monoclinic HfO2 in P2_1/c, #14, Lu substituting for Hf neighboring Nb substituting for Hf, charge +1, spin 1/2, about C1 symmetry, nucleus: Hf with 7 O at 2.03 to 2.29 Å, 2.14 Å from the atom with the most spin by hybrid DFT (HSE06) (remark: the isotropic part lacks core polarization) -> principal component of A(¹⁷⁷Hf) with the smallest absolute value -16.8 MHz, intermediate-magnitude principal value of the ¹⁷⁷Hf hyperfine tensor -17.8 MHz, principal component of A(¹⁷⁷Hf) with the largest absolute value -19.8 MHz